Task: estimate the DFT-r2SCAN result for PdLa (#63).
Answer: n(La 5d) per atom summed over filled states 2.1, centre of gravity of the occupied La 5d states with respect to the Fermi energy -2.16 eV, n(La 4f) per atom summed over filled states 0.2, centre of gravity of the occupied La 4f states with respect to the Fermi energy -2.29 eV, n(Pd 4d) per atom summed over filled states 9.2 and centre of gravity of the occupied Pd 4d states with respect to the Fermi energy -3.41 eV

Task: estimate the DFT-r2SCAN result for AgCuPd3 (#2).
Answer: n(Pd 4d) per atom summed over filled states 9.4, centre of gravity of the occupied Pd 4d states with respect to the Fermi energy -2.26 eV, n(Cu 3d) per atom summed over filled states 9.8, centre of gravity of the occupied Cu 3d states with respect to the Fermi energy -1.90 eV, n(Ag 4d) per atom summed over filled states 9.8 and centre of gravity of the occupied Ag 4d states with respect to the Fermi energy -4.28 eV

Q: What does r2SCAN+rVV10 give for C5H5AuClNO (#2)?
A: The n(N 2p) per atom summed over filled states is 3.7, the centre of gravity of the occupied N 2p states with respect to the top of the valence band is -6.35 eV, the n(H 1s) per atom summed over filled states is 0.6, the centre of gravity of the occupied H 1s states with respect to the top of the valence band is -7.16 eV, the n(Au 5d) per atom summed over filled states is 9.5 and the centre of gravity of the occupied Au 5d states with respect to the top of the valence band is -2.29 eV.

Task: estimate the DFT-r2SCAN result for YMg4Ag2 (P42/mnm).
Answer: n(Y 4d) per atom summed over filled states 2.3, centre of gravity of the occupied Y 4d states with respect to the Fermi energy -1.56 eV, n(Ag 4d) per atom summed over filled states 9.9 and centre of gravity of the occupied Ag 4d states with respect to the Fermi energy -5.41 eV

Q: What does DFT-r2SCAN give for SnRu6Ti5 (#71)?
A: The n(Ti 3d) per atom summed over filled states is 2.7, the centre of gravity of the occupied Ti 3d states with respect to the Fermi energy is -2.71 eV, the n(Ru 4d) per atom summed over filled states is 7.4, the centre of gravity of the occupied Ru 4d states with respect to the Fermi energy is -2.89 eV, the n(Sn 5s) per atom summed over filled states is 1.3 and the centre of gravity of the occupied Sn 5s states with respect to the Fermi energy is -8.96 eV.

Task: estimate the r2SCAN+rVV10 result for SrHI2 (#12).
Answer: n(H 1s) per atom summed over filled states 1.0, centre of gravity of the occupied H 1s states with respect to the top of the valence band -5.47 eV, n(I 5p) per atom summed over filled states 5.7 and centre of gravity of the occupied I 5p states with respect to the top of the valence band -1.13 eV

Q: What does DFT-r2SCAN give for Ga4Ti3Zr2 (#14)?
A: The n(Zr 4d) per atom summed over filled states is 3.0, the centre of gravity of the occupied Zr 4d states with respect to the Fermi energy is -1.61 eV, the n(Ti 3d) per atom summed over filled states is 2.8, the centre of gravity of the occupied Ti 3d states with respect to the Fermi energy is -1.27 eV, the n(Ga 4s) per atom summed over filled states is 1.1 and the centre of gravity of the occupied Ga 4s states with respect to the Fermi energy is -6.57 eV.

Q: What does r2SCAN+rVV10 give for Ba2AlS4 (P21/m)?
A: The n(Ba 5p) per atom summed over filled states is 6.0, the centre of gravity of the occupied Ba 5p states with respect to the Fermi energy is -12.02 eV, the n(Al 3p) per atom summed over filled states is 1.8, the n(S 3p) per atom summed over filled states is 5.0 and the centre of gravity of the occupied S 3p states with respect to the Fermi energy is -1.96 eV.